{"compound": "Ag4TeO5", "space_group": "C2/c", "method": "r²SCAN", "mean Ag Bader volume [Å3]": 17.5, "mean Te Bader volume [Å3]": 8.9, "mean O Bader volume [Å3]": 11.6}